r²SCAN+SOC predicts that Na2Mn(CO3)2 in R-3 has an anisotropy constant K of 0.0023 MJ/m³ and a magneto-crystalline anisotropy energy E_MCA of 0.0017 meV per magnetic atom. r²SCAN+SOC gives YCo₂Ga₃ in No. 63 an anisotropy constant K of 0.012 MJ/m³ and a magneto-crystalline anisotropy energy E_MCA of 0.0036 meV per magnetic atom.